Simulation summary

formula  system  functional  remark  result
Cu2O(100) with 5.6 bridging OH/nm² (model of native copper oxide)  reaction MoOF4 → MoOF3* + F*, supercell area of 1.43 nm²  r2SCAN+rVV10  -  length of the new Mo-O bond in the product 2.07 Å; length of the new F-Cu bond in the product 2.16 Å
W native oxide, modeled as a-WO3 with 4.1 OH/nm²  reaction O-H* + MoO2(acac)2 → O-MoO2(acac)* + Hacac (MoO2(acac)2 = bis(acetylacetonato)dioxomolybdenum), supercell area of 1.46 nm²  r2SCAN+rVV10  one patch of a glass that a learned potential made  length of the new Mo-O bond in the product 1.97 Å
hydroxylated monoclinic HfO2(001) with 7.6 bridging OH/nm²  reaction O-H* + MoO2Cl2 → O-MoO2Cl* + HCl (first ligand exchange), surface supercell of 1.06 nm²  r2SCAN+rVV10  -  length of the new Mo-O bond in the product 2.23 Å
GaN(0001), with OH on three in four of the top Ga atoms and H2O on the rest  reaction O-H* + MoO2Cl2 → O-MoO2Cl* + HCl (first ligand exchange), surface supercell of 1.05 nm²  r2SCAN+rVV10  other bonds change too; the polar slab has an unscreened field  length of the new Mo-O bond in the product 1.83 Å
amorphous MoO3 with 4.1 × 10¹⁴ OH/cm² (model of Mo native oxide)  reaction O-H* + Mo(NtBu)2(NMe2)2 → O-Mo(NtBu)2(NMe2)* + HNMe2 (Mo(NtBu)2(NMe2)2 = bis(tert-butylimido)bis(dimethylamido)molybdenum), supercell area of 1.46 nm²  r2SCAN+rVV10  one patch of a glass that a learned potential made  length of the new Mo-O bond in the product 2.00 Å
amorphous Ta2O5 with 4.7 OH per nm²  reaction Mo(cht)(CO)3 → Mo(cht)(CO)2* + CO (Mo(cht)(CO)3 = tricarbonyl(cycloheptatriene)molybdenum), 1.27 nm² cell  r2SCAN+rVV10  one patch of a glass that a learned potential made; other bonds change too; the slab has a lower form  length of the new Mo-O bond in the product 2.23 Å